Calculated properties

HfNi4Au (F-43m) was studied in r2SCAN+rVV10, where its density of states within about 0.2 eV of the Fermi level equals 0.590 states/eV per atom.
tetragonal Cs1 Li2 Rb1 Te2 (P4mm, No. 99) was studied in DFT (r2SCAN), where its mean electron effective mass equals 0.27 m_e.
Within DFT (PBEsol), tetragonal Mn7 N2 Ni1 (P4/mmm, No. 123) (remark: doubtful) is found to have a density of states within about 0.2 eV of the Fermi level of 0.952 states/eV per atom, a spin polarisation near the Fermi level of -31.62 % and a largest spin moment on one atom of 2.776 μB.
Rb2MnFeC6N6 (Fm-3m) (on the lattice of Cs2MnFeC6N6) was studied in DFT (PBEsol), where its elastic constant C44 equals 4.81 GPa, its largest spin moment on one atom equals 0.806 μB and its Poisson's ratio (Hill average) equals 0.356.
Within DFT (LDA), NiPS3 (C2/m) is found to have a net magnetic moment of 0.00 μB/atom.
rhombohedral Ga1 In1 O3 (R3m, No. 160) was studied in DFT (PBEsol), where its hole mass (harmonic mean over directions) equals 2.267 m_e.
orthorhombic Co5 Mn1 Tl6 (Cmmm, No. 65) was studied in PET-OMat-S (machine-learned potential), where its shear modulus (Hill average) equals 26.01 GPa, its Young's modulus (Hill average) equals 72.51 GPa, its Poisson's ratio (Hill average) equals 0.394, its longitudinal speed of sound in a polycrystal equals 3.358 km/s, its transverse speed of sound in a polycrystal equals 1.406 km/s and its elastic Debye temperature equals 185.7 K.
Within DFT (PBEsol), hexagonal Ir1 Rb1 S2 (P6$_3$/mmc, No. 194) is found to have a hole mass (harmonic mean over directions) of 0.862 m_e, a shear modulus (Hill average) of 42.70 GPa, a Young's modulus (Hill average) of 108.1 GPa, an elastic constant C11 of 170.1 GPa and an elastic constant C12 of 63.41 GPa.